r²SCAN+rVV10 predicts that a (011) slab of Cs₂MnSnTe₄ [No. 70] (terminated by Cs over Te) has a direction-averaged surface stress (tensile positive) of 0.1 N/m.